Pd2Al3 [P-3m1], unsupported nanowire of diameter 1.25 nm with its axis along [0001], made, modeled as a periodic Al24Pd16 cell of 40 atoms
functional: r2SCAN meta-GGA
fraction of bulk bonds broken in the ideal cut (bond cutoff 3.08 Å): 20 %
share of atoms with fewer nearest neighbours than in the bulk (ideal cut): 60 %